compound, space group, case, method, remark, result
C2N3Ta2Ti3, P3m1, on the lattice of Ta2Mo3C2N3, DFT (r2SCAN), -, "mean NN distance 2.191 Å; ⟨dNN⟩ (Ti site, 6-fold coordination) 2.193 Å"
α-Sb2Te3, -, +3.6% shear strain between [11-20] and [0001], r²SCAN+D3(BJ), -, mean NN distance 3.020 Å; minimum first-shell distance around Sb 2.987 Å; distance from Sb to its farthest first-shell neighbor 3.166 Å
AlIn3NSb3, Amm2, +1.5% shear strain between [010] and [001], DFT (r2SCAN), -, mean NN distance 2.426 Å; minimum first-shell distance around In 2.215 Å; distance from In to its farthest first-shell neighbor 2.392 Å
GeO2, Ama2, -, hybrid DFT (HSE06), doubtful: two programs disagree under PBEsol, mean NN distance 1.738 Å; Ge–neighbour distance averaged over the 4 closest atoms 1.739 Å
CdHg3Se4, R3m, on the lattice of Hg3ZnSe4, DFT (r2SCAN), -, "mean NN distance 2.619 Å; ⟨dNN⟩ (Cd site, 4-fold coordination) 2.610 Å"
Co3Mo, I4/mmm, on the lattice of MoPt3, DFT (PBEsol), -, "mean NN distance 2.733 Å; ⟨dNN⟩ (Co site, 12-fold coordination) 2.764 Å"
Ag2Ga3Ta, P4mm, on the lattice of TaAg2Al3, DFT (r2SCAN), -, "mean NN distance 2.808 Å; ⟨dNN⟩ (Ga site, 12-fold coordination) 2.856 Å"
3R-GaSe, -, +4.5% shear strain between [11-20] and [1-100], HSE06+D3, -, mean NN distance 2.443 Å; minimum first-shell distance around Se 2.442 Å; distance from Se to its farthest first-shell neighbor 2.475 Å
Hf2OTi2, P-3m1, on the lattice of Hf2Zr2O, DFT (r2SCAN), -, "mean NN distance 2.639 Å; ⟨dNN⟩ (Ti site, 12-fold coordination) 3.180 Å"
Ba2F6Pb, Immm, "+1.6% biaxial strain in the (010) plane, other dimensions held", hybrid DFT (HSE06), -, mean NN distance 2.639 Å; minimum first-shell distance around Pb 2.614 Å; distance from Pb to its farthest first-shell neighbor 2.649 Å
CsScS2O8, P-3m1, on the lattice of RbScS2O8, DFT (r2SCAN), -, "mean NN distance 1.655 Å; ⟨dNN⟩ (Cs site, 12-fold coordination) 3.179 Å"
GaInN4Sc2, R3m, on the lattice of InGaAl2N4, DFT (r2SCAN), -, "mean NN distance 1.945 Å; ⟨dNN⟩ (Sc site, 4-fold coordination) 1.988 Å"
BrCl2HRb4, P2/m, "+1% uniaxial strain along [100], other dimensions held", hybrid DFT (HSE06), -, mean NN distance 3.301 Å; minimum first-shell distance around Cl 3.279 Å; distance from Cl to its farthest first-shell neighbor 3.416 Å
AlGe2Sb, I-42d, on the lattice of GaGe2Sb, DFT (r2SCAN), -, "mean NN distance 2.527 Å; ⟨dNN⟩ (Al site, 4-fold coordination) 2.485 Å"
BaN2Pb2, P-3m1, on the lattice of BaCd2N2, hybrid DFT (HSE06), -, "mean NN distance 2.486 Å; ⟨dNN⟩ (Pb site, 4-fold coordination) 2.615 Å"
In2Pd3Zn, P4/mmm, on the lattice of Mg2Pd3Zn, DFT (r2SCAN), -, "mean NN distance 2.676 Å; ⟨dNN⟩ (In site, 14-fold coordination) 2.924 Å"
F6PbSr, R-3m, on the lattice of SrGeF6, hybrid DFT (HSE06), -, "mean NN distance 2.084 Å; ⟨dNN⟩ (Pb site, 6-fold coordination) 2.014 Å"
LaAg2Al2, I4/mmm, "+3% uniaxial strain along [110], other dimensions held", DFT (r2SCAN), -, mean NN distance 2.789 Å; minimum first-shell distance around La 3.457 Å; distance from La to its farthest first-shell neighbor 3.546 Å
F4HgSr, P4/mmm, on the lattice of CaHgF4, hybrid DFT (HSE06), -, "mean NN distance 2.381 Å; ⟨dNN⟩ (Sr site, 8-fold coordination) 2.418 Å"
BaBr3Cs, Pnma, on the lattice of CsPbBr3, hybrid DFT (HSE06), -, "mean NN distance 3.229 Å; ⟨dNN⟩ (Ba site, 6-fold coordination) 3.178 Å"
Ca2PtSe, P4/mmm, on the lattice of Ba2PtSe, DFT (r2SCAN), -, "mean NN distance 3.261 Å; ⟨dNN⟩ (Ca site, 6-fold coordination) 3.263 Å"
Al5Sn, Cmmm, on the lattice of Al5Ge, DFT (r2SCAN), -, "mean NN distance 2.739 Å; ⟨dNN⟩ (Sn site, 12-fold coordination) 2.888 Å"
B2Mn2Rh, Cmmm, +1.5% shear strain between [010] and [001], DFT (r2SCAN), -, mean NN distance 2.054 Å; minimum first-shell distance around Rh 2.253 Å; distance from Rh to its farthest first-shell neighbor 2.253 Å
A-type La2O3, -, +2.4% shear strain between [0001] and [11-20], DFT (r2SCAN), -, mean NN distance 2.427 Å; minimum first-shell distance around La 2.363 Å; distance from La to its farthest first-shell neighbor 2.763 Å
Hf2Se2Te4Zr, P3m1, "+1.6% uniaxial strain along [11-20], other dimensions held", r²SCAN+D3(BJ), -, mean NN distance 2.794 Å; minimum first-shell distance around Te 2.868 Å; distance from Te to its farthest first-shell neighbor 2.925 Å
MgCd3Te4, P-4m2, on the lattice of MgZn3Te4, hybrid DFT (HSE06), -, "mean NN distance 2.688 Å; ⟨dNN⟩ (Cd site, 4-fold coordination) 2.710 Å"
Mo8Ta, I4/mmm, +2.25% shear strain between [001] and [100], DFT (r2SCAN), -, mean NN distance 2.698 Å; minimum first-shell distance around Mo 2.673 Å; distance from Mo to its farthest first-shell neighbor 2.788 Å
Al2In2P3Sb, R3m, "+2% biaxial strain in the (11-20) plane, other dimensions held", hybrid DFT (HSE06), -, mean NN distance 2.493 Å; minimum first-shell distance around P 2.392 Å; distance from P to its farthest first-shell neighbor 2.590 Å
InLuS2, P6_3/mmc, on the lattice of ScInS2, hybrid DFT (HSE06), -, "mean NN distance 2.755 Å; ⟨dNN⟩ (Lu site, 6-fold coordination) 2.644 Å"
CoCuNiSn2, P3m1, on the lattice of CoNiCuAl2, DFT (r2SCAN), -, mean NN distance 2.358 Å; mean radius of the first coordination shell around the tin site 2.467 Å
Hf3TaN4, P4/mmm, on the lattice of Hf3ZrN4, DFT (r2SCAN), -, "mean NN distance 2.244 Å; ⟨dNN⟩ (Ta site, 6-fold coordination) 2.272 Å"
C2GaGeZr4, P-6m2, on the lattice of Zr4GaSnC2, DFT (PBEsol), -, "mean NN distance 2.474 Å; ⟨dNN⟩ (Ge site, 12-fold coordination) 3.140 Å"